When bismuth incorporated on the nickel sublattice (Bi_Ni) in perovskite potassium nickel trifluoride (Pm3̄m, no. 221) (1/6 substitution) is calculated with LDA+U, the net spin magnetisation per cell is 1.085 μB and the maximum site-projected spin moment is 1.721 μB.